Calculated properties

* AlIn2Ga3N6 [C2/m]: LDA (remark: doubtful) electron band mass 0.25 mₑ
* β-ZrNBr, two-dimensional crystal, 1L: LDA electron band mass 0.59 mₑ
* Ge1 Mg1 O2 [P2<sub>1</sub>/m]: PBE (remark: doubtful) electron band mass 0.88 mₑ
* α-MoO<sub>3</sub>, two-dimensional crystal, 1L: GLLB-SC electron band mass 0.69 mₑ
* As1 F2 H8 P1 [Cm]: r²SCAN+D3(BJ)-ATM electron band mass 0.61 mₑ
* β-GaSe [P6<sub>3</sub>/mmc]: r²SCAN+D3(BJ) (remark: doubtful) electron band mass 0.14 mₑ [measured: electron mass 1.6 m_e (hexagonal, along c)]
* Ge1 Pt2 Si1 Ti2 [R3m]: PBEsol electron band mass 0.54 mₑ
* Ge2 S5 Sc2 [P-3m1], two-dimensional crystal, 1L: rev-vdW-DF2 electron band mass 0.26 mₑ